{"formula": "HfZrO4", "sg": "Pc", "case": "Cu on Hf's site, polar orthorhombic phase, Hf and Zr in alternate (001) planes, charge +1, spin 2, about C1 symmetry, nucleus: Cu with 6 O at 1.94 to 2.22 Å, part of the defect and with the most spin", "xc": "PBEsol on HSE06 geometries", "remark": "transition-metal guests' couplings missed their lab check; this charge is never the stable one; a lower, rearranged state exists; not a gapped ground state in this method; much of the isotropic part may be the PAW potential's error; the orbital term is left out, and may be large", "isotropic ⁶³Cu hyperfine coupling a [MHz]": -106}
{"formula": "rutile TiO2", "sg": "P4_2/mnm", "case": "Cu_Ti, charge -1, spin 1, about D2h symmetry, nucleus: Cu with 6 O at 1.99 Å, part of the defect and with the most spin", "xc": "r²SCAN on HSE06 geometries", "remark": "transition-metal guests' couplings missed their lab check; much of the isotropic part may be the PAW potential's error; the orbital term is left out, and may be large", "isotropic ⁶³Cu hyperfine coupling a [MHz]": -228}